Simulation summary

formula & symmetry & case & functional & remark & hole conductivity effective mass (directional harmonic mean) [m₀] \\
\hline
h-boron nitride & - & +1.5% uniaxial strain along [1-100] & rev-vdW-DF2 & doubtful & 0.976 \\
α-BFO & - & +3.6% shear strain between [1-100] and [11-20] & r2SCAN & doubtful & 1.507 \\
Bi2CN2O2 & P-3m1 & - & LDA & - & 0.960 \\
Ag2BaNb2O7 & I4/mmm & - & r2SCAN & - & 1.678 \\
PtSeO4 & Cmcm & at 5 GPa & r2SCAN & - & 2.129 \\
CS$_2$ (carbon disulphide) & P4$_2$/mnm & at 1.5 GPa & optB88-vdW & doubtful & 0.807 \\
NaSbTe2 & R3m & - & rMGGAC & - & 0.521 \\
CuAsSeTe & R$\bar{3}$m & - & rSCAN & - & 0.357 \\